Simulation summary

With PBEsol, we obtain for Al6 As3 Ga1 Sb4 (No. 160) ((0001) plane strained biaxially by +3%) (remark: doubtful: the gap is so narrow that the bands may be crossed or inverted) a computed energy band gap of 0.12 eV.